DFT results

1. monoclinic IrScSbTe₅ (space group C2/m): r²SCAN+rVV10 heat of formation -0.53 eV/atom
2. tetragonal AlGaAg₂Te₄ (space group I-4): HSE computed E_g^dir 1.59 eV
3. orthorhombic Al₂CsI₇ (space group Pnma): diffusion Monte Carlo on cohesion (with LDA's fixed nodes, against r²SCAN) change in cohesive energy on going from DFT to diffusion QMC 0.11 eV/atom
4. MgPtSn2 (space group R-3m): r²SCAN volume 22.9 Å³ per atom